Calculations on Si(NH2)3–NHSi(CH3)3 + H2O (aqueous Si–N cleavage assisted by H3PO4, SiCN cluster model) (3 further explicit waters, etchant at 1 mol/L, associative path) with LC-ωPBE-D3(BJ)/SMD//B3LYP-D4 (remark: this method missed its lab check) yield a product-complex free energy at 25 °C, referenced to the free reactants of -127.8 kJ/mol. With GGA-PBEsol, we obtain for Cd2Lu in P6/mmm, hexagonal (r2SCAN structure) (remark: the lattice has imaginary phonons at 295 K in one or more functionals) a ⟨vF⟩ of 7.47 ×10⁵ m/s. Calculations on an O atom (bonded to 1 Ga and 2 Zn; 3.77 Å from the defect) at interstitial H (charge +1; as a hydroxyl; nearest metals Zn at 2.4 Å, Zn at 2.6 Å, Zn at 2.6 Å, Zn at 3.0 Å and Ga at 3.0 Å) in gallium zinc oxide (amorphous, 1 Ga per 5 Zn) with r²SCAN (remark: not checked against measurements; a learned potential made the glass; without the cell's charged background, about 0.2 eV higher per unit of positive charge; with the core hole its sign may differ) yield an O 1s binding energy shift in the initial-state approximation, relative to the O mean in the pristine film of -0.20 eV and an initial-state contribution to the O 1s binding energy shift, referenced to the same atom with no defect present of 0.17 eV. With r²SCAN + Landauer transport, we obtain for the asymmetric 52.2° grain boundary (3 -4 0)/(2 -11 10) (Σ75) in L12 Al3Sc (remark: this method missed its lab check on pure metals' clean boundaries) an area-specific resistance of 1.95 fΩ m², a mean electron reflectance with the (3 -4 0) grain as the incident side of 52.9 %, a mean electron reflectance with the (2 -11 10) grain as the incident side of 52.7 % and a conductance per area from the Landauer formula of 0.2704 ×10¹⁵ S/m². With optB88-vdW//rev-vdW-DF2, we obtain for H abstraction from NH3* to give NH2* and H* on Mo(110) bearing 1.1 PhEt per nm² (1.75 nm² cell, PhEt: ethylbenzene) (remark: not checked against measurements) a reaction energy with each species adsorbed separately of -0.85 eV. With GGA-PBEsol, we obtain for the band of the O-H stretch of OH bonded to three In (3 modes per cell) at the reacting site before the step O-H* + HfCl4 → O-HfCl3* + HCl on (111)-oriented bixbyite In2O3 with a hydroxylated surface (bridging OH: 3.4 nm⁻²) (1.8 nm² cell) (remark: not checked against measurements) an IR intensity per cell from the dynamic dipole normal to the surface of 51 km/mol. Calculations on As_Si substitutional defect at the coincidence-site interface of tetragonal-phase WSi2(110) and N-terminated TiN(111) (most stable site, one solute atom per 0.71 nm², matched at 4:9 surface cells, rotated by 0.2°, TiN strained by 1.2% and 0.4%) with r²SCAN (remark: an idealized interface, with no sites tried inside the TiN) yield a minimum As-Si distance from the solute of 2.61 angstrom, a minimum As-W distance from the solute of 2.63 angstrom, a minimum As-N distance from the solute of 3.50 angstrom, a QTAIM charge of the As solute of -0.45 e and an atomic volume of the As solute (Voronoi) of 16.8 Å^3. Calculations on one Ru atom on free-standing monolayer h-BN with a six-atom hole (one ring) whose 6 rim atoms each carry one H with r²SCAN+rVV10 (remark: this method missed its lab check; the atom pulls one of the sheet's from its place) yield a transition-state energy for penetration relative to the free atom of -1.36 eV, a saddle-point energy for Ru permeation through the sheet, relative to bulk Ru of 5.31 eV and an energy difference between the penetration transition state and an adatom on the pristine sheet, positive if the transition state is higher of -0.47 eV. Calculations on Si-O bond breaking by HF2⁻(aq) in SiO2 modeled as a Si(OH)F2-OSi(OH)3 cluster (3 further explicit waters, etchant at 1 mol/L, associative path) with ωB97M-V/SMD//B3LYP-D4 (remark: this method missed its lab check) yield an electronic energy of the reactant complex relative to the isolated reactants of -78.4 kJ/mol, a ΔEel(separated reactants → TS1, Si–F formation + H transfer) of -61.5 kJ/mol, an electronic energy of INT1 (adduct) relative to the isolated reactants of -99.0 kJ/mol, an electronic energy of the second transition state relative to the separated reactants (Si-F forms and H transfer) of -55.2 kJ/mol, an electronic energy of the second intermediate (adduct) relative to the isolated reactants of -85.2 kJ/mol and an electronic energy of the third transition state (hydrogen transfer) with respect to the separated reactants of -85.4 kJ/mol. Calculations on the gas-phase dissociative ionization e⁻ + Ir(MeCp)(cod) → Ir(cod) + MeCp⁺ + 2 e⁻ (cod: 1,5-cyclooctadiene) with B2GP-PLYP-D3(BJ)//ωB97X-D3(BJ) (remark: not checked against measurements; a ground state's spin is unsure) yield a thermochemical onset at 0 K of 13.12 eV. With HISS, we obtain for one added water molecule (whole or as two hydroxyls) in amorphous In-Ga oxide (In:Ga = 1:1) (at a site beside a void where it rests at charge 0 as two hydroxyls, with O bonded to In at 2.12 Å, In at 2.17 Å, and O bonded to Ga at 1.99 Å, Ga at 2.09 Å, In at 2.27 Å, Fermi level at the conduction band minimum, against water vapour) (remark: a learned potential made the glass; not checked against measurements, and a related check on crystals missed; without dispersion; one site in one model; includes a lasting rearrangement of the glass) an energy required to form the defect in charge state 0 of -0.55 eV. With CCSD(T)//ωB97X-D3(BJ), we obtain for gaseous ZrCpCl (name: chloro(cyclopentadienyl)zirconium) (remark: not checked against measurements; a ground state's spin is unsure) an EA_adiab of 0.79 eV and a vertical detachment energy of the anion of 0.82 eV. With r²SCAN + a Boltzmann size-effect model, we obtain for orthorhombic Ni3Sb ((110) top surface, current in that plane and perpendicular to [001], single crystal with fully diffuse surfaces, with the a axis shorter than b) (remark: not checked against measurements; its bulk resistivity comes from a calculation that missed its lab check) a square-wire resistivity at 295 K and 5 nm linewidth of 33.2 μΩ·cm, a square-wire resistivity at 295 K and 10 nm linewidth of 22.7 μΩ·cm and a square-wire resistivity at 295 K and 20 nm linewidth of 17.4 μΩ·cm. Calculations on substitutional nitrogen on the carbon site adjacent to a vacancy on the carbon sublattice in beta-SiC (3C polytype, charge 0, spin 1/2, about Cs symmetry, nucleus: Si with 3 C at 1.87 to 1.92 Å and 1 Si at 2.64 Å, with the most spin, mean of 2 alike) with DD-PBE0 on HSE06 geometries (remark: the isotropic part lacks core polarization) yield an A_iso(²⁹Si) of -211 MHz and an axial spin-dipolar term b of the ²⁹Si A-tensor (A∥ = a_iso + 2b) of -28.2 MHz. Calculations on H_i in a melt-quenched a-InGaZnO4 model, dT/dt = -270 K/ps during the quench (168-atom sample no. 7, Fermi level at the conduction band minimum, against ½H2) with DD-PBE0 (remark: a learned potential made the glass; the activation energy is too high, to judge by measurements) yield a ΔEf(min) + ΔEm(long-range) for charge state +1 of 0.74 eV. With HSE06 ΔSCF on r²SCAN+rVV10 geometries, we obtain for an N atom (bonded to 2 C and Si, and to Hf of the surface) of intact adsorbed SiMe3(NMe2) on OH-terminated amorphous HfO2 (6.7 OH nm⁻²) (coverage 0.84 per nm²) (remark: its lab check passed, but had no case like this; one small patch, and a learned potential made the glass) a N 1s binding energy (referenced to the vacuum level of the adsorbate-free surface, calibrated to one measured line) of 403.53 eV.